First-principles data

Compound & Symmetry & Method & Formation energy from the elements [eV per atom] & measured \\
\hline
RbClO$_3$ (rubidium chlorate) & R3m, #160 & r²SCAN+rVV10 & -0.9 & formation enthalpy = -392.3 kJ/mol (298 K) \\
rhombohedral chromium tribromide & - & BEEF-vdW & -0.8 & formation enthalpy = -432.6 kJ/mol (298.15 K) \\